Computed values

CaTiSiGeO₇ [P1]; HSE06; volume: 12 Å³ per atom
Mn₂InTaO₆ [R3]; HISS; calculated band gap: 4.9 eV